We ran DFT-r2SCAN on HfZrIr2Co2In2 [P-4m2] (-0.8% biaxial strain parallel to (001)) and found that its volume is 16.3 Å3/atom.

When Fe7Pt [I4/mmm] is calculated with optB86b-vdW, the density of electronic states g(E) within roughly 0.2 eV on either side of the Fermi level is 0.634 states/eV per atom, the near-EF spin polarization is -29.38 % and the maximum atom-resolved spin moment is 2.665 μB.

When Co2AgSn4 [R-3m] is calculated with DFT-r2SCAN, the enthalpy of formation is 0.08 eV per atom.

When GaSF [P3m1] (at 1 GPa) is calculated with HSE06+D3 (remark: doubtful: two programs disagree under rVV10), the shortest Ga–X distance (X in the first shell) is 1.760 Å and the longest Ga bond length in the first coordination shell is 1.760 Å.

We ran HSE06+D3(BJ) on C2H4P4 [Cc] and found that its calculated direct band gap is 1.941 eV.

When Y6ScInN8 [P2/m] (-1% biaxial strain parallel to (100)) is calculated with DFT-PBEsol, the E(ε) − E(0) is 3.315 meV atom⁻¹ and the half-trace of the in-plane stress tensor (compression negative) is -3.822 GPa.

We ran SevenNet-l3i5 (machine-learned potential) on Mg2Hf2Pt4SbAs3 [C2] (-1.6% biaxial strain parallel to (001)) and found that its E(ε) − E(0) is 4.588 meV atom⁻¹ and its half-trace of the in-plane stress tensor (compression negative) is -2.296 GPa.

When InAl5As5Sb [Cm] (-0.8% axial strain in the [010] direction) is calculated with DFT-r2SCAN, the calculated direct band gap is 1.438 eV.